Task: estimate the DFT (LDA) result for a Ba2TiNbS6(10-10) slab (P-3m1, #164) (17.3 Å thick film).
Answer: mean NN distance 2.553 Å, extent of the slab's atomic coordinates along the surface normal 15.58 Å and minimum nearest-neighbour distance 2.341 Å